Calculated properties

compound, space group, functional, remark, net moment [μB per atom]
Ru2MnSb, Fm-3m, r²SCAN, -, 0.0
AsSSc, Pnma, r²SCAN, -, 0.0
Ir3NbTi, I4mm, r²SCAN, -, 0.0
Bi2GdMn, P4/nmm, r²SCAN, -, 0.0
Ir2Ga, P2/m, r²SCAN, -, 0.0
epsilon-titanium monoxide, -, r²SCAN+U, -, 0.0
KSc3O4, R-3m, r²SCAN, -, 0.0
HfMo2O6, P21/c, r²SCAN+U, -, 0.4
Rb2TiO3 (rubidium metatitanate), P-1, r²SCAN, -, 0.0
CdN29Pm29S, C2/m, r²SCAN, 4f moments left out, 0.0
CdLiNaSe4Si, Pc, HSE06+D3, -, 0.0
Co2FeSi6, P-3m1, r²SCAN, -, 0.0